{"compound": "clean AlN(10-10)", "system": "neutral Be atom on Al's site, 1.23 nm² cell", "method": "r²SCAN+rVV10", "remark": "a carrier lies partly on the slab's underside; includes a rearrangement of the surface", "Bader charge of the Be atom (in the second atomic layer) [e]": 1.73, "Bader charge of the Be atom (in the fourth atomic layer) [e]": 1.73}
{"compound": "alpha-quartz SiO₂", "space_group": "P3₂21", "system": "Be_{Si} defect", "method": "r²SCAN", "remark": "this charge state isn't settled", "Bader charge on Be for defect charge state q = +3 [e]": 1.78, "Bader charge on Be for defect charge state q = +2 [e]": 1.77, "Bader charge on Be for defect charge state q = 0 [e]": 1.77}
{"compound": "zinc blende Ge₀.₅Si₀.₅", "system": "Be_{Si} defect", "method": "r²SCAN", "Bader charge on Be for defect charge state q = -2 [e]": 1.49}